First-principles data

[RPBE at r2SCAN's lattice] elemental silicon, substitutional B dopant adjacent to a substitutional In dopant (BSi–InSi), charge 0, C3v symmetry (remark: the structure may be metastable in r2SCAN; the ground state's spin is unsure): average B–Si bond length (3 bonds of the defect B, 64-site supercell, single k-point) = 2.036 angstrom
[r2SCAN+rVV10] one Li adatom on unsupported graphene with one missing C atom, under 4% biaxial tension (remark: not checked against measurements): cross-layer diffusion barrier starting at the landing site = 1.71 eV
[ωB97M-V/SMD//B3LYP-D4] first intermediate in the aqueous cleavage of the Si-O bond of Si(CH3)(OH)2-OSi(OH)3 (a cluster model of a low-k organosilicate) by HF2⁻, 3 further explicit waters, etchant at 1 mol/L, associative path; at this point: adduct: Si(central)–O(leaving) Wiberg index = 0.67, q_IAO(central Si) = 1.81 e, q_IAO(leaving O) = -1.02 e, bond order (Wiberg) of the new Si–F linkage = 0.40
[RPBE ΔSCF on r2SCAN+rVV10 geometries] O-precovered Ru(0001) (0.25 ML, hcp sites, 2×2), W atom (in Cl3OW; bonded to O and 3 Cl, and to O and Ru of the surface) of reacted WOCl4 (split into Cl3OW (on O and Ru) and Cl (on Ru)), coverage 0.99 per nm² (remark: not checked against measurements; other products may be lower; less sure for a transition metal in a compound): vacuum-referenced W 4f7/2 BE shift (WF of the adsorbate-free surface added) from W coordinated to O and 4 Cl in WOCl₄ vapor = -4.69 eV